First-principles data

| Formula | Symmetry | System | Method | Remark | Orientationally averaged effective hole mass (harmonic average) [m₀] |
|---|---|---|---|---|---|
| platinum ditelluride | - | 2D sheet | DFT (PBE) | - | 0.504 |
| trigonal Cd3Se2Te | P3m1, trigonal | +3% biaxial strain in the (0001) plane | DFT (PBEsol) | doubtful: the gap is so narrow that the bands may be inverted | 0.159 |
| R-phase bismuth ferrite | - | +0.75% biaxial strain in the (0001) plane | r2SCAN meta-GGA | doubtful | 1.430 |
| cubic Mg3Y2As4 | P-43m, cubic | - | RPBE | - | 0.516 |
| orthorhombic B3N2P | Imm2, orthorhombic | - | GFN1-xTB (tight binding) | doubtful | 0.475 |
| monoclinic Mg3Ga2N4 | C2/c, monoclinic | - | revTPSS | - | 0.349 |
| orthorhombic SnSi4C5 | Imm2, orthorhombic | - | MS2 | - | 0.592 |
| tetragonal Cs2CaH2Cl2 | P4/mmm, tetragonal | - | DFT-LDA | - | 3.162 |
| Li2AgF3 | C2/m | - | DFT (PBE) | doubtful | 5.715 |
| orthorhombic Ba2ZrTiO6 | Amm2, orthorhombic | +3.38% shear strain between [010] and [100] | DFT-LDA | doubtful | 1.188 |
| trigonal GeY2Sb2Te7 | P3m1, trigonal | - | rev-vdW-DF2 | - | 0.365 |
| cubic Ba2ZrPbO6 | Fm-3m, cubic | - | DFT (PBEsol) | doubtful | 1.232 |